Computed values

- baddeleyite-type HfO₂, Sr substitutional on Hf (Sr_{Hf}), q = -1, S = 1/2, approximately C1 symmetry: HSE (remark: this charge is never the stable one) net spin on all the Hf atoms -0.03 electrons, net spin on all the O atoms 1.01 electrons, net spin on all the Sr atoms 0.02 electrons